intermetallic MnFe₂PtCo₂ (P2/m) was studied in LDA, where its computed band gap equals 0.00 eV.

Within HISS, the (100) surface of KAuBr3 (C2/m) (10.8 Å film) is found to have a computed band gap of 1.45 eV.